Compound, Case, Method, Remark, Result
Cl on O's site in amorphous Ga-Zn oxide (Ga:Zn = 2:1), "at an O site originally bonded to Ga at 1.94 Å, Zn at 1.97 Å, Zn at 1.98 Å, Ga at 2.13 Å", HSE06, a learned potential made the glass; not checked against measurements; one site in one model, "ΔE for filling V_O with ½Cl2 (q = 0 → +1, E_F = E_CBM, negative if favorable) -1.73 eV; ΔE for filling V_O with ½Cl2 (q = +2 → +1, E_F = E_CBM, negative if favorable) -2.48 eV"
a-InGaZnO (In:Ga:Zn = 2:1:2) with one O atom replaced by Cl, "at an O site originally bonded to Zn at 1.88 Å, Ga at 2.07 Å, In at 2.16 Å, In at 2.34 Å", DD-PBE0, a learned potential made the glass; not checked against measurements; one site in one model; includes a lasting rearrangement of the glass, "ΔE for filling V_O with ½Cl2 (q = 0 → +1, E_F = E_CBM, negative if favorable) -1.53 eV"
"F-doped amorphous Ga-Zn-O (one F_O, Ga:Zn = 1:1)", "at an O site originally bonded to Ga at 1.85 Å, Ga at 1.86 Å, Ga at 1.87 Å", HISS, a learned potential made the glass; not checked against measurements; one site in one model, "ΔE for filling V_O with ½F2 (q = 0 → +1, E_F = E_CBM, negative if favorable) -3.59 eV; ΔE for filling V_O with ½F2 (q = +2 → +1, E_F = E_CBM, negative if favorable) -6.29 eV"
O-site N dopant in a-InGaZnO4, "at an O site originally bonded to Ga at 1.92 Å, Zn at 2.00 Å, Ga at 2.11 Å, In at 2.25 Å", HISS, "a learned potential made the glass; not checked against measurements, and a related check on crystals missed; one site in one model; includes a lasting rearrangement of the glass", "ΔE for filling V_O with ½N2 (q = 0 → -1, E_F = E_CBM, negative if favorable) -1.57 eV; ΔE for filling V_O with ½N2 (q = +2 → -1, E_F = E_CBM, negative if favorable) -1.84 eV"
a-InGaZnO (In:Ga:Zn = 10:1:1) with one O atom replaced by Cl, "at an O site originally bonded to Ga at 1.86 Å, Ga at 1.87 Å, Zn at 1.97 Å", HSE06, a learned potential made the glass; not checked against measurements; one site in one model, "ΔE for filling V_O with ½Cl2 (q = +2 → +1, E_F = E_CBM, negative if favorable) -1.36 eV"
Cl on O's site in amorphous In-Ga-Zn oxide (In:Ga:Zn = 3:1:1), "at an O site originally bonded to Ga at 1.83 Å, In at 2.07 Å, In at 2.20 Å", HSE06 (relaxed in HSE06), a learned potential made the glass; not checked against measurements; one site in one model; includes a lasting rearrangement of the glass, "ΔE for filling V_O with ½Cl2 (q = 0 → +1, E_F = E_CBM, negative if favorable) -2.09 eV; ΔE for filling V_O with ½Cl2 (q = +2 → +1, E_F = E_CBM, negative if favorable) -2.27 eV"